a-Ga2O3, reaction Ga-O + NH3 → Ga-NH2 + H-O of one molecule with one Ga-O bond, at one 1.78 Å bond picked for a low transition state, with the attacked Ga bonded to 4 O, and the leaving O to 2 Ga at an angle of 140° to the bond, in the product
functional: r2SCAN+rVV10
remark: a learned potential made the glass; other bonds change too; the attacked bond doesn't fully break
separation between the Ga under attack and the departing O: 1.96 Å
Ga–N_mol distance at the attacked Ga: 1.95 Å
N(molecule)–H(transferred) distance: 2.22 Å
distance between the leaving O and the transferred H: 0.99 Å

Mn substituting for Al at the coincidence interface of Al-terminated θ-CuAl2(001) with Ti(0001), one solute atom per 1.08 nm², matched at 3:15 surface cells, rotated by 15°, Ti strained by 0.1% and -3.6%
functional: r2SCAN meta-GGA
remark: not checked against measurements; an idealized interface, with no sites tried inside the Ti; the partner has distorted; the host has moments that may be an artifact; the interface was relaxed in a higher electronic state; the conductor would break within itself first; the fracture surfaces are metastable
energy to move a solute from a substitutional site in bulk CuAl2 to the CuAl2 fracture surface (negative if bound): -0.04 eV